Computed values

CsNaBr2 (P4/nmm) by r2SCAN+rVV10 => n(Cs 5p) per atom summed over filled states 6.0, VBM-referenced center of mass of the occupied Cs 5p partial DOS -6.58 eV, n(Br 4p) per atom summed over filled states 5.8, VBM-referenced center of mass of the occupied Br 4p partial DOS -0.67 eV
Sr2MnPaS6 (P21/c) by r²SCAN => n(Mn 3d) per atom summed over filled states 5.3, band center ε_3d − EF of occupied Mn states -3.34 eV, n(Pa 6d) per atom summed over filled states 2.9, n(Pa 5f) per atom summed over filled states 1.7, band center ε_5f − EF of occupied Pa states -1.61 eV, n(S 3p) per atom summed over filled states 4.8